When the gas-phase dissociation WCl5(SMe2)⁺ → WCl5⁺ + Me2S is calculated with ωB97M-V//ωB97X-D3(BJ) (remark: not checked against measurements; far from the other functionals), the 0 K dissociation energy is 1.59 eV.

We ran ωB97M-V//ωB97X-D3(BJ) on the gas-phase dissociation Ta(NtBu)F3⁻ → TaF3⁻ + NtBu (remark: not checked against measurements) and found that its 0 K dissociation energy is 5.71 eV.

We ran ωB97M-V//ωB97X-D3(BJ) on the Ti(OH)3⁺ + OH dissociation channel of isolated Ti(OH)4⁺ (remark: not checked against measurements) and found that its 0 K dissociation energy is 1.44 eV.

We ran ωB97M-V//ωB97X-D3(BJ) on gas-phase Pt–F bond cleavage in PtF⁻ yielding Pt⁻ + F (remark: not checked against measurements; unsure, as CCSD(T) disagrees) and found that its 0 K dissociation energy is 3.92 eV.

When the TaCl4⁻ + OAc dissociation channel of gas-phase TaCl4(OAc)⁻ is calculated with ωB97M-V//ωB97X-D3(BJ) (remark: not checked against measurements; a ground state's spin is unsure), the 0 K dissociation energy is 4.88 eV.

When the gas-phase dissociation PH2⁺ → PH + H⁺ is calculated with ωB97M-V//ωB97X-D3(BJ) (remark: not checked against measurements), the 0 K dissociation energy is 7.07 eV.

When the gas-phase dissociation BMe2⁺ → BMe⁺ + CH3 is calculated with ωB97M-V//ωB97X-D3(BJ) (remark: not checked against measurements), the 0 K dissociation energy is 6.04 eV.

We ran ωB97M-V//ωB97X-D3(BJ) on the gas-phase dissociation Rh(hfac)(cod)⁺ → Rh(hfac) + cod⁺ (cod: 1,5-cyclooctadiene, hfac: hexafluoroacetylacetonato) (remark: not checked against measurements; a ground state's spin is unsure) and found that its 0 K dissociation energy is 4.62 eV.

When the gas-phase dissociation SiMe2I⁺ → SiMeI + CH3⁺ is calculated with ωB97M-V//ωB97X-D3(BJ) (remark: not checked against measurements), the 0 K dissociation energy is 5.53 eV.

When the gas-phase dissociation VCl3(NHMe)⁻ → VCl2(NHMe) + Cl⁻ is calculated with ωB97M-V//ωB97X-D3(BJ) (remark: not checked against measurements), the 0 K dissociation energy is 2.87 eV.

When the gas-phase dissociation GaMe3(OMe2)⁻ (in loosely held pieces) → GaMe3⁻ + Me2O is calculated with ωB97M-V//ωB97X-D3(BJ) (remark: not checked against measurements; the ion is at best metastable; a dipole-bound anion wouldn't show in this basis), the 0 K dissociation energy is 0.18 eV.

We ran ωB97M-V//ωB97X-D3(BJ) on the gas-phase dissociation SiF3(SMe)⁻ (in loosely held pieces) → SiF3⁻ + SMe (remark: not checked against measurements) and found that its 0 K dissociation energy is 2.19 eV.